{"compound": "Rb3Y3PuO8", "space_group": "R-3m, #166", "method": "r²SCAN shifted to the HSE06 gap", "refractive index at 589 nm (across c)": 1.82, "refractive index at 589 nm (along c)": 1.71}
{"compound": "Cu2Ga2SeS3", "space_group": "C2", "method": "r²SCAN shifted to the HSE06 gap", "refractive index at 589 nm (nearly perpendicular to the bc plane)": 2.93, "refractive index at 589 nm (at 7° from c)": 2.97, "refractive index at 589 nm (along b)": 3.00}
{"compound": "HoYCr2O8", "space_group": "F222, #22", "method": "r²SCAN+U shifted to the HSE06 gap", "refractive index at 589 nm (along a)": 2.61, "refractive index at 589 nm (along b)": 2.48, "refractive index at 589 nm (along c)": 2.48}
{"compound": "BaSr2PbS4", "space_group": "Imma, #74", "method": "r²SCAN+rVV10 shifted to the HSE06 gap", "refractive index at 589 nm (along a)": 2.49, "refractive index at 589 nm (along b)": 2.51, "refractive index at 589 nm (along c)": 2.49}
{"compound": "Np3O8F2", "space_group": "P-1", "method": "r²SCAN+rVV10 shifted to the HSE06 gap", "refractive index at 589 nm (at 37° from a)": 1.74, "refractive index at 589 nm (at 28° from c)": 2.10, "refractive index at 589 nm (at 54° from a)": 2.20}
{"compound": "CsYZnCl6", "space_group": "P312", "method": "r²SCAN+rVV10 shifted to the HSE06 gap", "refractive index at 589 nm (across c)": 1.68, "refractive index at 589 nm (along c)": 1.67}
{"compound": "Li2BeH4", "space_group": "P21/c", "method": "r²SCAN shifted to the HSE06 gap", "refractive index at 589 nm (at 21° from a)": 1.76, "refractive index at 589 nm (along b)": 1.77, "refractive index at 589 nm (at 24° from c)": 1.78}
{"compound": "Mg2PdO4", "space_group": "Cmmm, #65", "method": "r²SCAN shifted to the HSE06 gap", "refractive index at 589 nm (along a)": 2.14, "refractive index at 589 nm (along b)": 2.23, "refractive index at 589 nm (along c)": 2.40}
{"compound": "EuY3(PO4)4", "space_group": "Cm, #8", "method": "r²SCAN shifted to the HSE06 gap", "refractive index at 589 nm (at 44° from b)": 1.67, "refractive index at 589 nm (at 46° from b)": 1.67, "refractive index at 589 nm (at 49° from a)": 1.77}
{"compound": "C7H6F2", "space_group": "P21/c", "method": "r²SCAN+rVV10 shifted to the HSE06 gap", "refractive index at 589 nm (along b)": 1.58, "refractive index at 589 nm (at 25° from a)": 1.76, "refractive index at 589 nm (at 38° from c)": 1.84}
{"compound": "FePaV2O8", "space_group": "Cm, #8", "method": "r²SCAN+U shifted to the HSE06 gap", "refractive index at 589 nm (along b)": 2.22, "refractive index at 589 nm (at 12° from a)": 2.22, "refractive index at 589 nm (at 14° from c)": 2.43}
{"compound": "RbHg2O2", "space_group": "P-1", "method": "r²SCAN shifted to the HSE06 gap", "refractive index at 589 nm (at 50° from c)": 2.18, "refractive index at 589 nm (at 34° from a)": 2.19, "refractive index at 589 nm (at 34° from b)": 2.54}
{"compound": "Cs2TlSb", "space_group": "P2_1/m, #11", "method": "r²SCAN+rVV10 shifted to the HSE06 gap", "refractive index at 589 nm (at 39° from c)": 2.45, "refractive index at 589 nm (at 20° from a)": 3.19, "refractive index at 589 nm (along b)": 3.66}
{"compound": "Ni3V2Se8", "space_group": "Pbam", "method": "r²SCAN shifted to the HSE06 gap", "refractive index at 589 nm (along a)": 3.79, "refractive index at 589 nm (along b)": 3.29, "refractive index at 589 nm (along c)": 4.27}
{"compound": "C12H36Cl2MoP4", "space_group": "I-42m, #121", "method": "r²SCAN+rVV10 shifted to the HSE06 gap", "refractive index at 589 nm (across c)": 1.80, "refractive index at 589 nm (along c)": 1.77}
{"compound": "Ca6Co3FeO12", "space_group": "C2, #5", "method": "r²SCAN+U shifted to the HSE06 gap", "refractive index at 589 nm (along b)": 2.11, "refractive index at 589 nm (at 34° from c)": 2.11, "refractive index at 589 nm (at 37° from a)": 2.37}